First-principles data

In incorporated on the Ga sublattice (site 2 of 5) in orthorhombic Ba₂CuGa₇ [Cmm2, no. 35] (sublattice concentration 1/21) was studied in r²SCAN+SOC (remark: doubtful: it includes the strain energy of another functional's geometry), where its energy of substitution equals 0.15 eV.